Ta2VO6 (P-31m), (11-20) surface, 5.2 Å film / HSE12s / E_vac − E_CBM: 3.88 eV